Calculated properties

[r²SCANh] Ag2SiS3 (Cc): theoretical smallest direct gap = 2.463 eV
[LDA] RuPb (Pm-3m): average v_F = 4.616 10⁵ m/s